First-principles data

## perovskite BaTiO3, stress-free, space group R3m
r2SCAN+rVV10 results
remark: not checked against measurements
Ti effective coordination number: 5.1
maximum Ti displacement from the ideal position: 0.19 Å
maximum O displacement from the ideal position: 0.03 Å

## SiH<sub>4</sub> adsorbed on F-terminated Si(100)-(2×1) with one F per dimer atom, adsorbed without dissociation, 0.85/nm²
HSE06-D3//r2SCAN+rVV10 results
remark: not checked against measurements
E<sub>slab</sub>+ads − E<sub>slab</sub> − E<sub>ads</sub>,free: -0.27 eV

## zinc blende Ga<sub>0.75</sub>Sc<sub>0.25</sub>N doped with 16.7% Gd on the cation sites, no applied stress, one SQS realization with cell contents Ga<sub>28</sub>Sc<sub>12</sub>Gd<sub>8</sub>N<sub>48</sub>
GGA-PBEsol results
remark: not checked against measurements
E − E<sub>wz</sub>: 66.2 meV per formula unit

## gas-phase dissociative electron attachment e⁻ + GeMe(OH)2 → GeMe(OH)⁻ + OH
r2SCAN-D4//ωB97X-D3(BJ) results
remark: not checked against measurements
thermodynamic threshold energy at 0 K: 2.42 eV

## β-Ga<sub>2</sub>O<sub>3</sub>(010), hydroxylated, terminal OH 5.8 nm⁻², bridging OH 5.8 nm⁻², reaction O-H* + SnMe4 → O-SnMe3* + CH4 (first ligand exchange), slab model with a 1.37 nm² lateral cell
r2SCAN+rVV10 results
remark: not checked against measurements
adsorption energy prior to reaction, negative for binding: -0.65 eV
net reaction energy including product desorption, from separated reactants to separated products: -1.08 eV
reaction energy from separated reactants to separated products, best site found: -1.20 eV
reaction energy excluding product desorption (separated reactants to adsorbed products): -1.30 eV
desorption energy E<sub>des</sub> (gaseous product): 0.23 eV

## rhombohedral LaAlO3 (R-3c), vacancy of La next to interstitial H, charge -2, atom: Al with 6 O at 1.87 to 1.94 Å, 3.2 Å from the defect
r2SCAN ΔSCF results
remark: such values missed their lab check, which had only other elements
Al 2p core-level shift (CLS) referenced to the ideal bulk crystal: -0.23 eV
Al 2p BE shift due to initial-state effects, relative to the perfect lattice: -0.24 eV
final-state relaxation contribution to the Al 2p BE shift from the perfect-lattice value: 0.01 eV

## amorphous ternary oxide containing indium and zinc in a mole ratio of 5 to 1, O atom (bonded to 4 In at 2.13 to 2.27 Å), quenched structure 1, no defects
HSE06 on r2SCAN geometries results
remark: such values missed their lab check; a learned potential made the glass
C_Q(¹⁷O): 5.02 MHz

## ZrSi (Cmcm), interstitial Si, in an open site, not as a dumbbell, lowest such form found
RPBE + dilute-defect thermodynamics results
remark: not checked against measurements
E<sub>f</sub>^eff (300 °C, stoichiometric): 4.35 eV
effective formation energy at 300 °C with 0.2 at.% excess Si: 2.91 eV
effective formation energy at 300 °C with 0.2 at.% excess Zr: 6.45 eV

## amorphous ternary oxide containing indium and gallium in a mole ratio of 1 to 2, O atom (bonded to 3 Ga; 2.88 Å from the defect) at an O vacancy (charge +2; the missing O was bonded to 1 In and 2 Ga; nearest metals Ga at 2.1 Å, In at 2.1 Å, Ga at 2.2 Å, Ga at 2.6 Å and Ga at 3.4 Å)
HSE06 on r2SCAN geometries results
remark: such values missed their lab check; a learned potential made the glass; includes a lasting rearrangement of the glass
C_Q(¹⁷O): 4.57 MHz

## the gas-phase dissociative electron attachment e⁻ + CHF2CHF → CHF2CF⁻ + H, parent molecule: 1,2,2-trifluoroethyl radical
r2SCAN-D4//ωB97X-D3(BJ) results
remark: not checked against measurements
thermodynamic threshold energy at 0 K: 2.60 eV

## wurtzite Zn<sub>0.67</sub>Mg<sub>0.33</sub>O(0001) capacitor with short-circuited Pt(111) electrodes, 8 cation planes thick, ordered alloy with zigzag chains of the rarer cation, fcc Pt strained to fit the film, abrupt single-domain model, at the interface that the polarization points away from
r2SCAN+rVV10 results
remark: not checked against measurements
distance between the film's outermost cation plane and the first electrode plane: 2.68 Å
buckling of the interfacial electrode plane: 0.26 Å
Bader charge per unit area of the electrode half nearer the interface: 1.77 e/nm²
mean Bader charge on the outermost oxygen atoms of the film: -1.23 e
maximum height of the film's O atoms above its outermost cation plane: 0.55 Å

## stack of Al2O3 on GaN(0001), interface 1, Ga-face GaN(0001)/Al<sub>2</sub>O<sub>3</sub>
TASK results
remark: one small model of the interface; the same calculation in HSE06 missed its lab check
ΔE<sub>v</sub> (GaN VBM − a-Al<sub>2</sub>O<sub>3</sub> VBM): 0.27 eV
electron barrier height from the GaN CBM to the amorphous Al<sub>2</sub>O<sub>3</sub> CBM: 2.74 eV

## bare TiN(100) slab, reaction OctSH → C8H17S* + H* (by S-H scission, on the surface's metal atoms; OctSH = 1-octanethiol), 1.78 nm² of surface per supercell
RPBE//r2SCAN+rVV10 results
remark: r2SCAN+rVV10 missed its lab check on barriers; a structure isn't fully relaxed; crowded by its periodic images
E<sub>a</sub> from the adsorbed state: 0.84 eV
apparent activation energy relative to the separated reactants: 1.31 eV

## beta-Si<sub>3</sub>N<sub>4</sub>, substitutional C on the N site next to substitutional C on the Si site, net charge +1, on the nitrogen lattice site with 3 N–Si bonds of 1.73 Å
r²SCAN results
remark: such values missed their lab check; the frozen core may make Si's shifts 10 to 20% too large
initial-state shift in Si 2p core-electron binding energy (ΔCEBE) from its perfect-crystal value, for a single atom 2.4 Å from the defect center: 0.42 eV
initial-state shift in Si 2p core-electron binding energy (ΔCEBE) from its perfect-crystal value, for a single atom 2.5 Å from the defect center: 0.39 eV
initial-state shift in Si 2p core-electron binding energy (ΔCEBE) from its perfect-crystal value, for a single atom 2.6 Å from the defect center: 0.92 eV
initial-state ΔE<sub>B</sub>(Si 2p), defective minus perfect crystal, for a single atom 3.2 Å from the defect centre (lower signed value of 2 site types there): 0.45 eV
Si 2p BE shift vs. defect-free bulk in the initial-state approximation (single atom 3.2 Å from the defect centre, higher-valued of 2 environments at this distance): 0.60 eV
initial-state shift in Si 2p core-electron binding energy (ΔCEBE) from its perfect-crystal value, for a single atom 3.4 Å from the defect center: 0.41 eV

## low quartz (SiO<sub>2</sub>), substitutional Ir on the Si site, net magnetization 3 μB (q = 0), 2 μB (q = -1), metastable geometry for q = -1
r2SCAN + one-dimensional multiphonon theory with HSE06 coupling results
remark: from an extrapolated curve; other routes probably dominate; such values missed their lab check badly, and real capture can be far faster
electron-capture cross section of the 0 charge state at 300 K, direct multiphonon process: 1.5e-22 cm²

## the gas-phase ligand exchange Ta((CH3)3CN)(N(CH3)2)3 + Si2H6 → TaH((CH3)3CN)(N(CH3)2)2 + CH3N(CH3)SiH2SiH3
PW6B95-D3(BJ)//ωB97X-D3(BJ) results
remark: not checked against measurements
reaction enthalpy ΔH<sub>r</sub> (298 K): 53.7 kJ/mol

## the second intermediate in the aqueous cleavage of the Si-N bond of Si(OH)3-NHSiH3 (a cluster model of silicon nitride) by NH2OH (by its O), 3 further explicit waters, etchant at 1 mol/L, associative path; at this point: adduct
ωB97M-V/SMD//B3LYP-D4 results
Si(central)–N(leaving) Wiberg index: 0.37
q<sub>IAO</sub>(central Si): 1.85 e
IAO atomic charge on the departing N atom: -0.94 e

## gas-phase reaction Ta(OEt)5 + H2S → Ta(OEt)4(SH) + EtOH
ωB97M(2)//PBE0-D3(BJ) results
remark: not checked against measurements
ΔrH(298 K): 21.5 kJ/mol

## clean Mo(110) surface, C atom (in C2H6N; bonded to 3 H and N; one of 2 alike) of reacted Ta(NMe2)5 (split into C8H24N4Ta (on Mo) and C2H6N (on Mo)), areal coverage of 0.89 per square nanometer
RPBE ΔSCF on r2SCAN+rVV10 geometries results
remark: not checked against measurements; other products may be lower
C 1s BE shift (adsorbate-free surface WF added, ref. C bonded to 3 H and N in PDMAT gas): -0.70 eV

## tetragonal TiO<sub>2</sub> (P4<sub>2</sub>/mnm, tetragonal), glide by [100] on the (001) slip plane, slip between atomic layers separated by 1.48 Å
HSE06 on r2SCAN geometries results
remark: not checked against measurements; the crystal is soft or unstable, so it depends on the cell's height; the crystal came apart on this path, so it's no barrier to slip
unstable SFE with out-of-plane relaxation only: 3252 mJ/m²

## Ru at the Cu Σ11 (113) symmetric tilt GB with [1-10] tilt axis (fcc), Γ = 1/0.85 atoms/nm²
r²SCAN results
remark: this method missed its lab check
segregation energy at the most stable site, relative to a substitutional site in bulk Cu (negative = favorable segregation): 0.00 eV

## gas-phase reaction GeH3(iBu) → GeH3 + iBu
ωB97M(2)//PBE0-D3(BJ) results
BDE_298: 320.7 kJ/mol

## AlH<sub>3</sub>(N(CH<sub>3</sub>)<sub>3</sub>)(ads) → AlH<sub>2</sub>(N(CH<sub>3</sub>)<sub>3</sub>)(ads) + H(ads) on Ir(111)
r2SCAN+rVV10//rev-vdW-DF2 results
remark: this method puts whole depositions too far uphill
reaction energy for separately adsorbed reactants and products: -0.05 eV

## amorphous form of InGaZnO<sub>4</sub>, O atom (bonded to 1 In, 1 Ga and 1 Zn; 3.93 Å from the defect) at an O vacancy holding one H (charge +1; as H on metal; the missing O was bonded to 3 In and 1 Zn; nearest metals Zn at 1.8 Å, In at 2.1 Å, In at 2.4 Å, In at 2.5 Å and Ga at 3.6 Å)
r²SCAN results
remark: not checked against measurements; a learned potential made the glass; without the cell's charged background, about 0.2 eV higher per unit of positive charge; with the core hole its sign may differ
initial-state O 1s core-level shift (CLS) from the mean O binding energy in the defect-free film: 0.00 eV
initial-state O 1s core-level shift (CLS) from the same atom's binding energy in the pristine structure: 0.00 eV

## a-In–Ga–Zn–O with cation ratio In:Ga:Zn = 1:2:1, O atom (bonded to 3 Ga at 1.84 to 1.93 Å) (the lower in coupling of 2 such), quenched structure 3, no defects
LAK on r2SCAN geometries results
remark: such values missed their lab check; a learned potential made the glass
C_Q(¹⁷O): 4.25 MHz

## second transition state in the aqueous cleavage of the P-O bond of PO(OH)2-OSi(OH)3 (a cluster model of phosphosilicate glass) by water (helped by H3PO4), 3 further explicit waters, etchant at 1 mol/L, associative path; at this point: P-O breaks and 2 H transfers
B3LYP-D4/C-PCM results
P-O bond distance (bond to the leaving group): 2.106 Å
abs(ν<sub>imag</sub>): 172 cm^-1

## gaseous SnMe3(SiH3), name: trimethyl(silyl)tin
ωB97M-V//ωB97X-D3(BJ) results
remark: not checked against measurements
vertical ionization energy: 9.22 eV
adiabatic ionization potential: 8.37 eV

## ligand redistribution BCl<sub>3</sub>(g) + Al(C<sub>2</sub>H<sub>5</sub>)<sub>3</sub>(g) → BCl<sub>2</sub>CH<sub>2</sub>CH<sub>3</sub>(g) + Al(C<sub>2</sub>H<sub>5</sub>)<sub>2</sub>Cl(g)
ωB97M-V//ωB97X-D3(BJ) results
remark: not checked against measurements
Δ‡H at 298 K (singlet PES, referenced to separated reactants): -5.8 kJ/mol

## monoclinic GaAl<sub>7</sub>N<sub>8</sub> (Cm, monoclinic), substitutional H on the N site, at the 4b lattice site of an ordered alloy, surrounded by 3 aluminum and 1 gallium atoms averaging 1.90 Å from the site
DD-RSH-CAM results
trap level E<sub>t</sub> − E<sub>v</sub> (2+/0): 3.55 eV
trap depth E<sub>c</sub> − E<sub>t</sub> (2+/0): 2.44 eV
trap level E<sub>t</sub> − E<sub>v</sub> (0/-): 5.11 eV
trap depth E<sub>c</sub> − E<sub>t</sub> (0/-): 0.88 eV
trap level E<sub>t</sub> − E<sub>v</sub> (-/2-): 5.66 eV
trap depth E<sub>c</sub> − E<sub>t</sub> (-/2-): 0.33 eV

## amorphous SiOCN with 11 at.% H (Si<sub>40</sub>O<sub>40</sub>N<sub>18</sub>C<sub>10</sub>H<sub>14</sub> model), one CH4 molecule
r2SCAN on r2SCAN+rVV10 geometries results
remark: not checked against measurements; the glass is a bond-switching model
E(host + gas) − E(host) − E(free gas) at the most stable site (median of 5 cells): -0.12 eV

## clean W(110) surface, reaction HfCp(NMe2)3 → C11H22HfN3* + H* (by C-H scission; HfCp(NMe2)3 = (cyclopentadienyl)tris(dimethylamido)hafnium) at a full inhibitor layer of methanethiol (bound by MeSH → CH3S* + ½ H2; 8.1 per nm²), 10 Pa gas pressure, 1.48 nm² cell
transition-state theory on rev-vdW-DF2//r2SCAN+rVV10 results
remark: not checked against measurements; with estimated vibrations
Arrhenius activation energy referenced to the adsorbed state at 250 °C: 3.40 eV
base-10 logarithm of the unimolecular rate constant from the adsorbed state in s⁻¹ at 250 °C: -24.5
decadic logarithm of the reaction probability per incident molecule at 250 °C: -38.7

## F⁻ + CFI⁺ ion-pair channel of gas-phase CF<sub>2</sub>I under electron impact
PBE0-D3(BJ)//ωB97X-D3(BJ) results
remark: not checked against measurements
thermodynamic threshold energy at 0 K: 10.24 eV